Simulation summary

crystal	space group	theory	density of states N(E) averaged over approximately E_F ± 0.4 eV [states/eV per atom]
trigonal In3AlAsSb3	P3m1, #156	r2SCAN+rVV10+SOC	0.043